Computed values

[B3LYP-D4/C-PCM] fourth intermediate in the aqueous cleavage of the Ge-O bond of Ge(OH)F2-OGe(OH)3 (a cluster model of GeO2) by water, 3 further explicit waters, in pure water, associative path; at this point: adduct: Ge-O distance (bond to the leaving group) = 2.108 Å
[r2SCAN+rVV10] P21/c Hf0.5Zr0.5O2 with 6.25% of the cations replaced by Sn, εxx = εyy = -2% referred to the polar phase's (001) plane, this phase's own lowest-energy orientation, one SQS realization, Hf15Zr15Sn2O64: mean Born effective charge of Sn = 4.57 e, mean Born effective charge of Hf = 5.18 e, mean Born effective charge of Zr = 5.26 e, mean Born effective charge of O = -2.59 e